Simulation summary

At the HSE06 + spin-orbit coupling level, holes in the valence band of AgCuInGaTe$_4$ (space group #82) shows a Seebeck coefficient S at T = 900 K and doping concentration 1e+18 cm⁻³ of 580 μV/K, a Seebeck coefficient S at T = 900 K and doping concentration 1e+19 cm⁻³ of 398 μV/K, a Seebeck coefficient S at T = 900 K and doping concentration 1e+20 cm⁻³ of 213 μV/K and a Seebeck coefficient S at T = 900 K and doping concentration 1e+21 cm⁻³ of 84 μV/K.